Formula & Symmetry & Case & Theory & Remark & Result \\
\hline
Zr & P6$_3$/mmc, no. 194 & substitutional Zn dopant & PBEsol on r²SCAN geometries & not checked against measurements & E$_{sol}$(Zn) vs. bulk Zn -0.22 eV \\
NiSi & Pnma, no. 62 & Be dopant on a Ni site, rich limits from the elemental reference phases or the onset of spontaneous vacancy formation, neglecting secondary compound phases & optB86b-vdW on r²SCAN geometries & not checked against measurements & solution energy of Be under Ni-rich conditions, relative to bulk Be 1.90 eV; solution energy of Be under Si-rich conditions, relative to bulk Be 0.92 eV \\
an extra Pt atom in amorphous HfO2 & - & charge -1, Fermi level at mid-gap, mean over cells' lowest sites & HSE06 on r²SCAN geometries & not checked against measurements; a learned potential made the glass; the glass settled further in some cells & solution energy (atomic Pt reference) -0.97 eV \\
CoSi$_2$ & Fm-3m, no. 225 & one P atom captured by the Co monovacancy, P coordinated by 8 Si, vacancy formation energy included, P referenced to P2 gas and removed Co to elemental Co & RPBE on rescaled r²SCAN geometries & not checked against measurements & solution energy without ZPE correction 0.90 eV; E$_{sol}$ incl. r2SCAN ZPE 0.93 eV \\
Ni$_2$Al$_3$ & P-3m1, no. 164 & Ir dopant on a Ni site, rich limits from the elemental reference phases or the onset of spontaneous vacancy formation, neglecting secondary compound phases & optB86b-vdW on r²SCAN geometries & not checked against measurements & solution energy of Ir under Ni-rich conditions, relative to bulk Ir -0.36 eV; solution energy of Ir under Al-rich conditions, relative to bulk Ir -1.91 eV \\
AuAl$_2$ & Fm-3m, no. 225 & Rh dopant on an Au site, rich limits from the elemental reference phases or the onset of spontaneous vacancy formation, neglecting secondary compound phases & optB86b-vdW on r²SCAN geometries & not checked against measurements & solution energy of Rh under Au-rich conditions, relative to bulk Rh -0.94 eV; solution energy of Rh under Al-rich conditions, relative to bulk Rh -2.26 eV \\
Nb & Im-3m, no. 229 & substitutional Mn dopant & RPBE on r²SCAN geometries & not checked against measurements & E$_{sol}$(Mn) vs. bulk Mn 0.22 eV \\
TaB$_2$ & P6/mmm, no. 191 & Pt dopant on a Ta site & PBEsol on r²SCAN geometries & not checked against measurements & dissolution energy of Pt with elemental bulk Pt and Ta as reference states 3.42 eV \\
RuTi & Pm-3m, no. 221 & one F atom captured by the Ru monovacancy, relative to the vacancy-free host, F adjacent to 1 Ru and 4 Ti, HF as F source and H$_2$ as by-product, pure Ru as reservoir for the removed Ru & RPBE on rescaled r²SCAN geometries & not checked against measurements & solution energy without ZPE correction 3.00 eV; E$_{sol}$ incl. r2SCAN ZPE 2.95 eV \\
interstitial metal impurity, Ir, in hydrogenated amorphous Si with 10 at.% H & - & in charge state +1, E$_F$ = (E$_{VBM}$ + E$_{CBM}$)/2, averaged over the most favourable site per cell & r²SCAN & not checked against measurements; a learned potential made the glass; the glass settled further in some cells & incorporation energy with respect to bulk Ir -0.87 eV; solution energy (atomic Ir reference) -7.97 eV \\
interstitial metal impurity, Ni, in hydrogenated amorphous Si with 10 at.% H & - & in charge state -1, E$_F$ = (E$_{VBM}$ + E$_{CBM}$)/2, averaged over the most favourable site per cell & HSE06 on r²SCAN geometries & not checked against measurements; a learned potential made the glass; an electronic state is unsure; the glass settled further in some cells & solution energy (atomic Ni reference) -3.36 eV \\
TiTaN$_2$ & I4$_1$/amd, no. 141 & one F atom captured by the N monovacancy, F with 3 Ta, 3 Ti, 12 N neighbours, energy includes forming the N vacancy, F source HF with H$_2$ as by-product, removed N to the pure element & RPBE on rescaled r²SCAN geometries & not checked against measurements; the real crystal is probably full of vacancies, unlike this ideal one & solution energy without ZPE correction 2.36 eV; E$_{sol}$ incl. r2SCAN ZPE 2.29 eV \\
Mo atom inserted into amorphous SrTiO$_3$ & - & in charge state +6, E$_F$ = (E$_{VBM}$ + E$_{CBM}$)/2, averaged over the most favourable site per cell & HSE06 on r²SCAN geometries & not checked against measurements; a learned potential made the glass & solution energy (atomic Mo reference) -5.63 eV \\
NbC & Fm-3m, no. 225 & Ti at an interstitial site & optB86b-vdW on r²SCAN geometries & not checked against measurements & E$_{sol}$(Ti) vs. bulk Ti 7.39 eV \\
Mo$_2$C & Pbcn, no. 60 & Re dopant on a Mo site & RPBE on r²SCAN geometries & not checked against measurements & dissolution energy of Re with elemental bulk Re and Mo as reference states 0.55 eV \\
TaSi$_2$ & P6$_2$22, no. 180 & Ir dopant on a Si site & optB86b-vdW on r²SCAN geometries & not checked against measurements & dissolution energy of Ir with elemental bulk Ir and Si as reference states 0.88 eV \\
ScAl & Pm-3m, no. 221 & Ge dopant on an Al site, rich limits from the elemental reference phases or the onset of spontaneous vacancy formation, neglecting secondary compound phases & PBEsol on r²SCAN geometries & not checked against measurements & solution energy of Ge under Sc-rich conditions, relative to bulk Ge -1.19 eV; solution energy of Ge under Al-rich conditions, relative to bulk Ge -0.26 eV \\
Ti$_2$AlN & P6$_3$/mmc, no. 194 & one O atom captured by the N monovacancy, O coordinated by 6 Ti, vacancy formation energy included, O referenced to O$_2$ gas and removed N to elemental N & RPBE on rescaled r²SCAN geometries & not checked against measurements & solution energy without ZPE correction -1.16 eV; E$_{sol}$ incl. r2SCAN ZPE -1.12 eV \\
RhAl & Pm-3m, no. 221 & Pd dopant on a Rh site, rich limits from the elemental reference phases or the onset of spontaneous vacancy formation, neglecting secondary compound phases & r²SCAN & not checked against measurements & solution energy of Pd under Rh-rich conditions, relative to bulk Pd 0.67 eV; solution energy of Pd under Al-rich conditions, relative to bulk Pd -1.11 eV \\
IrSi & Pnma, no. 62 & Ru dopant on an Ir site & optB86b-vdW on r²SCAN geometries & not checked against measurements & dissolution energy of Ru with elemental bulk Ru and Ir as reference states 0.37 eV \\
Pd$_2$Si & P-62m, no. 189 & La dopant on a Pd site, lowest-energy inequivalent site & RPBE on r²SCAN geometries & not checked against measurements & dissolution energy of La with elemental bulk La and Pd as reference states 0.09 eV \\
MoN & Pnma, no. 62 & S at an interstitial site, lowest-energy site, S referenced to gas-phase S$_2$ & RPBE on rescaled r²SCAN geometries & not checked against measurements; the defect's cell may have distorted, which slightly raises its energy; the small cell strains the interstitial, raising its energy & solution energy without ZPE correction 3.55 eV; E$_{sol}$ incl. r2SCAN ZPE 3.61 eV \\
an extra Hf atom in amorphous Ru37Ta37N26 & - & relaxed from the largest voids, mean over sites & RPBE on r²SCAN geometries & not checked against measurements; a learned potential made the glass & incorporation energy with respect to bulk Hf -0.68 eV \\
Ti atom inserted into amorphous Si$_4$O$_5$N$_2$ & - & in charge state +2, E$_F$ = (E$_{VBM}$ + E$_{CBM}$)/2, averaged over the most favourable site per cell & r²SCAN & not checked against measurements; a learned potential made the glass; charge or spin leaves the guest in some cells & incorporation energy with respect to bulk Ti 1.49 eV; solution energy (atomic Ti reference) -3.15 eV \\
Ta2AlC & P63/mmc & B trapped at a vacancy of Al, B next to 4 Al and 6 Ta, including the vacancy's formation, B taken from B2H6 with release of H2, removed Al referred to the pure element & PBEsol on rescaled r²SCAN geometries & not checked against measurements & solution energy without ZPE correction 2.60 eV; E$_{sol}$ incl. r2SCAN ZPE 2.22 eV \\
RuAl & Pm-3m, no. 221 & Ca dopant on an Al site, rich limits from the elemental reference phases or the onset of spontaneous vacancy formation, neglecting secondary compound phases & RPBE on r²SCAN geometries & not checked against measurements & solution energy of Ca under Ru-rich conditions, relative to bulk Ca 2.33 eV; solution energy of Ca under Al-rich conditions, relative to bulk Ca 3.60 eV \\
a-SiOₓ with x = 1.5 and one extra Ir atom & - & in charge state -1, E$_F$ = (E$_{VBM}$ + E$_{CBM}$)/2, averaged over the most favourable site per cell & PBEsol on r²SCAN geometries & not checked against measurements; the glass is a bond-switching model & incorporation energy with respect to bulk Ir 1.08 eV; solution energy (atomic Ir reference) -7.30 eV \\
Ti atom inserted into amorphous Al$_2$O$_3$ & - & charge 0 e, most stable site in each amorphous cell, cell-averaged & PBEsol on r²SCAN geometries & not checked against measurements; a learned potential made the glass; charge or spin leaves the guest in some cells & incorporation energy with respect to bulk Ti 2.12 eV; solution energy (atomic Ti reference) -3.70 eV \\
an extra Nb atom in amorphous Cu50Zr50 & - & relaxed from the largest voids, mean over sites & RPBE on r²SCAN geometries & not checked against measurements; a learned potential made the glass & incorporation energy with respect to bulk Nb 0.98 eV \\
an extra Hf atom in amorphous Ta50N32O18 & - & relaxed from the largest voids, mean over sites & PBEsol on r²SCAN geometries & not checked against measurements; a learned potential made the glass & incorporation energy with respect to bulk Hf -1.47 eV \\
an extra Ge atom in amorphous Si2N2O & - & charge +1, Fermi level at mid-gap, mean over cells' lowest sites & HSE06 on r²SCAN geometries & not checked against measurements; a learned potential made the glass; the guest binds to a flaw of the glass in some cells & solution energy (atomic Ge reference) -1.13 eV \\
TiSi$_2$ & Cmcm, no. 63 & Nb dopant on a Ti site & PBEsol on r²SCAN geometries & not checked against measurements & dissolution energy of Nb with elemental bulk Nb and Ti as reference states 0.43 eV \\